Simulation summary

compound	case	theory	remark	result
marcasite-type nickel diantimonide	r²SCAN meta-GGA geometry, axes labelled b, a, c from longest to shortest	LAK + Boltzmann transport with a constant mean free path	not checked against measurements	orbital contribution to the transverse MR ratio (3-axis avg., B·λ = 100 T·nm) 1.3 %; orbital contribution to the transverse MR ratio (3-axis avg., B·λ = 1000 T·nm) 41 %; longitudinal orbital magnetoresistance Δρ/ρ at Bℓ = 100 T nm, averaged over three axes 0.60 %; longitudinal orbital magnetoresistance Δρ/ρ at Bℓ = 1000 T nm, averaged over three axes 13 %
bare Ru(0001) vs. methylated amorphous SiO2 standing in for SiOCH, σ(Si-CH3) = 2.8 nm⁻², σ(OH) = 1.4 nm⁻²	initial uptake of (1-ethyl-1,4-cyclohexadiene)(ethylbenzene)ruthenium after the inhibitor acetic acid (100 Pa; a full layer wherever it stays), p_precursor = 10 Pa	transition-state theory on rev-vdW-DF2//r2SCAN+rVV10 (no better than guessing on published processes)	this method missed its lab check on sticking probabilities; first steps on ideal surfaces, not a film's selectivity; one patch of a glass that a learned potential made; the limits are for a further step that takes 1 s or no time; the slab may have a lower form; this approach missed its lab check on selectivity; uptake on Ru(0001) is rough; uptake on SiOCH may be too low	lower bound on the uptake rate on Ru(0001) relative to that on SiOCH at 150 °C, as log10 -19.6; lower bound on the uptake rate on Ru(0001) relative to that on SiOCH at 250 °C, as log10 -15.4; lower bound on the uptake rate on Ru(0001) relative to that on SiOCH at 350 °C, as log10 -12.5; upper limit of log10 of the uptake rate on Ru(0001) over that on SiOCH at 150 °C -15.8; upper limit of log10 of the uptake rate on Ru(0001) over that on SiOCH at 250 °C -9.8; upper limit of log10 of the uptake rate on Ru(0001) over that on SiOCH at 350 °C -5.6
cubic diamond (carbon)	manganese interstitial defect	DFT (r2SCAN)	a lower state may be missing	local magnetic moment on the Mn atom in charge state -2, within its PAW sphere 0.56 Bohr magnetons
the gas-phase dissociative ionization e⁻ + AsHBr2 → AsHBr + Br⁺ + 2 e⁻	-	PBE0-D3(BJ)//ωB97X-D3(BJ)	not checked against measurements	0 K thermochemical threshold energy 14.37 eV
dissociative ionization of gaseous Al(CF3)2 to Al(CF3)⁺ + CF3 + 2e⁻ by electron impact	-	CCSD(T)//ωB97X-D3(BJ)	not checked against measurements	0 K thermochemical threshold energy 10.37 eV
β-Si3N4(0001) terminated with 6.0 NH2 and 6.0 NH groups per nm²	reaction N-SiH2Cl* + N2H4 → N-SiH2(NHNH2)* + HCl (co-reactant's ligand exchange; following N-H* + SiH2Cl2 → N-SiH2Cl* + HCl; the grafted Si is bonded to one NH of the surface), surface cell area 1.50 nm²	transition-state theory on rev-vdW-DF2//r2SCAN+rVV10	r2SCAN+rVV10 missed its lab check on barriers; the products lie above the transition state	base-10 logarithm of the rate constant (s⁻¹) at 300 °C, with the adsorbed state as the initial state 7.0; base-10 logarithm of the rate constant (s⁻¹) at 400 °C, with the adsorbed state as the initial state 7.6
a free-standing (100) film of 4 cation layers cut from polar orthorhombic (Pca21) HfO2	polar axis c, with 2 H2O taken up on each face per 25 Å² cell	r2SCAN+rVV10	not checked against measurements; sensitive to the arrangement of H; the k-mesh can miss a band edge	ionisation potential averaged over the two faces 6.00 eV; electron affinity E_vac − E_C (avg. of both sides) 0.92 eV; calculated bandgap energy (counting any surface states) 5.08 eV
amorphous Al2O3 surface with an OH density of 7.2 nm⁻²	reaction O-H* + Si2H6 → O-SiH3* + SiH4, 1.11 nm² surface unit cell	r2SCAN+rVV10	this method missed its lab check on barriers; includes a surface proton's move; one patch of a glass that a learned potential made; other bonds change too; the slab has a lower form	activation energy E_a referenced to the adsorbed state 0.98 eV